Calculated properties

crystal, symmetry, case, theory, result, lab value
PdGeS, Pca21, -, r2SCAN, volumetric mass density 6.77 g/cm³; decomposition energy (negative if stable) -29 meV atom⁻¹; cohesive energy per atom 4.14 eV per atom, -
ScInTe3, Cmc21, -, r2SCAN+rVV10, volumetric mass density 5.46 g/cm³; decomposition energy (negative if stable) 18 meV atom⁻¹; cohesive energy per atom 3.79 eV per atom, -
FeAg₁₈N₆Se₅O₁₈, P3, -, r2SCAN, volumetric mass density 6.51 g/cm³; decomposition energy (negative if stable) 345 meV atom⁻¹; cohesive energy per atom 3.21 eV per atom, -
Sr3Ga2As4, C2/c, -, LDA, volumetric mass density 5.10 g/cm³; decomposition energy (negative if stable) -8 meV atom⁻¹, "density = 4.847 g/cm³ (single crystal, 200 K, calculated from X-ray cell)"
Zr₃Ra₄O₁₀, I4/mmm, -, r2SCAN, volumetric mass density 7.97 g/cm³; decomposition energy (negative if stable) 0 meV atom⁻¹; cohesive energy per atom 6.42 eV per atom, -
MnFeO₄B, Pnma, -, r2SCAN+U, volumetric mass density 4.32 g/cm³, -
Ta₈FeZn₇O₂₈, P1, -, r2SCAN, volumetric mass density 7.28 g/cm³; decomposition energy (negative if stable) 9 meV atom⁻¹; cohesive energy per atom 6.16 eV per atom, -
Ga₇Ba₆O₁₆, I4̄3d, -, r2SCAN, volumetric mass density 4.70 g/cm³; decomposition energy (negative if stable) 61 meV atom⁻¹; cohesive energy per atom 5.14 eV per atom; DOS at the Fermi level 0.08 per eV per atom, -
potassium tellurate, I4/mmm, no spin, r2SCAN, volumetric mass density 4.30 g/cm³; cohesive energy per atom 3.73 eV per atom, -
VBa₃O₆, Cmc2₁, -, r2SCAN, volumetric mass density 4.69 g/cm³; decomposition energy (negative if stable) 99 meV atom⁻¹; cohesive energy per atom 5.59 eV per atom, -
Nb7Ni6, R-3m, -, r2SCAN, volumetric mass density 8.94 g/cm³; decomposition energy (negative if stable) -6 meV atom⁻¹; cohesive energy per atom 5.82 eV per atom; DOS at the Fermi level 0.94 per eV per atom, -
ZrMg₂Sc₂, I4/mmm, -, r2SCAN, volumetric mass density 3.25 g/cm³; decomposition energy (negative if stable) 2 meV atom⁻¹; cohesive energy per atom 3.48 eV per atom; DOS at the Fermi level 0.77 per eV per atom, -
In₂Mg₅Sr, Immm, -, r2SCAN+rVV10, volumetric mass density 3.45 g/cm³; decomposition energy (negative if stable) 19 meV atom⁻¹; cohesive energy per atom 2.26 eV per atom; DOS at the Fermi level 0.35 per eV per atom, -
Sn₁₆MoCa₄₇O₁₆, I4/mmm, -, r2SCAN, volumetric mass density 3.87 g/cm³; decomposition energy (negative if stable) 41 meV atom⁻¹; cohesive energy per atom 4.27 eV per atom; DOS at the Fermi level 0.05 per eV per atom, -
MgBe2Te3, Cc, -, r2SCAN+rVV10, volumetric mass density 4.56 g/cm³; decomposition energy (negative if stable) 44 meV atom⁻¹; cohesive energy per atom 3.44 eV per atom, -
Ni₄Ti₃Sb₄, I4̄2m, -, r2SCAN, volumetric mass density 7.16 g/cm³; decomposition energy (negative if stable) -127 meV atom⁻¹; cohesive energy per atom 4.52 eV per atom, -
BeAg₂SiTe₄, I4̄2m, -, r2SCAN+rVV10, volumetric mass density 5.70 g/cm³; decomposition energy (negative if stable) 66 meV atom⁻¹; cohesive energy per atom 3.24 eV per atom, -
W₂CuTmO₈, P2/c, -, HSE06, volumetric mass density 8.27 g/cm³; decomposition energy (negative if stable) 50 meV atom⁻¹, -
Fe₄₇NaGe₁₆, I4/mmm, -, r2SCAN, volumetric mass density 7.97 g/cm³; decomposition energy (negative if stable) 42 meV atom⁻¹; cohesive energy per atom 4.45 eV per atom; DOS at the Fermi level 0.39 per eV per atom, -
CaRuO4, Pbcn, -, r2SCAN, volumetric mass density 4.32 g/cm³; decomposition energy (negative if stable) 3 meV atom⁻¹; cohesive energy per atom 5.09 eV per atom, -
β-arsenic tritelluride, -, -, r2SCAN+rVV10, volumetric mass density 6.24 g/cm³; cohesive energy per atom 2.72 eV per atom, "As2Te3 (C2/m): density = 6 g/cm³ (300 K), cohesive energy = 2.64 eV per atom (heats of formation)"
MgCu₂O₄, I4₁/amd, -, r2SCAN+U+rVV10, volumetric mass density 4.66 g/cm³; decomposition energy (negative if stable) 117 meV atom⁻¹, -
PdMgCa, Pnma, -, r2SCAN+rVV10, volumetric mass density 4.28 g/cm³; decomposition energy (negative if stable) -22 meV atom⁻¹; cohesive energy per atom 3.40 eV per atom; DOS at the Fermi level 0.40 per eV per atom, -
Hf₃P₂, Pnma, -, r2SCAN, volumetric mass density 11.08 g/cm³; decomposition energy (negative if stable) -26 meV atom⁻¹; cohesive energy per atom 6.43 eV per atom; DOS at the Fermi level 0.41 per eV per atom, density = 11.1 g/cm³ (X-ray)
tungsten(VI) oxide, P2₁/c, -, r2SCAN+U, volumetric mass density 7.27 g/cm³; decomposition energy (negative if stable) -57 meV atom⁻¹, "WO3 (triclinic, P-1): density = 7.16 g/cm³"
SnRuCe, C2/m, -, r2SCAN+rVV10, volumetric mass density 8.85 g/cm³; decomposition energy (negative if stable) -142 meV atom⁻¹; cohesive energy per atom 5.53 eV per atom; DOS at the Fermi level 0.60 per eV per atom, -
Cs2Mo4O13, P-1, -, r2SCAN+rVV10, volumetric mass density 4.55 g/cm³; decomposition energy (negative if stable) 2 meV atom⁻¹; cohesive energy per atom 5.51 eV per atom, -
dicobalt germanide, Pnma, -, r2SCAN, volumetric mass density 9.30 g/cm³; decomposition energy (negative if stable) 83 meV atom⁻¹; cohesive energy per atom 4.41 eV per atom; DOS at the Fermi level 0.58 per eV per atom, "Co2Ge (hexagonal, P63/mmc): density = 8.91 g/cm³ (theoretical)"
Ge₂As₂Te₅, P3̄m1, -, r2SCAN+rVV10, volumetric mass density 6.31 g/cm³; cohesive energy per atom 2.98 eV per atom, "density = 6.3 g/cm³ (trigonal, X-ray density)"
Cu₃KS₂, C2/m, -, r2SCAN, volumetric mass density 4.58 g/cm³; decomposition energy (negative if stable) 23 meV atom⁻¹; cohesive energy per atom 3.65 eV per atom, "density = 4.46 g/cm³ (CsAg3S2 type, X-ray density, X-ray diffraction)"
OsTh₄Se₃, P2/c, -, r2SCAN+rVV10, volumetric mass density 10.47 g/cm³; decomposition energy (negative if stable) 7 meV atom⁻¹; cohesive energy per atom 6.73 eV per atom; DOS at the Fermi level 0.50 per eV per atom, -
Ga₅CoSc, P4/mmm, -, r2SCAN, volumetric mass density 6.81 g/cm³; decomposition energy (negative if stable) -22 meV atom⁻¹; cohesive energy per atom 3.71 eV per atom; DOS at the Fermi level 0.29 per eV per atom, -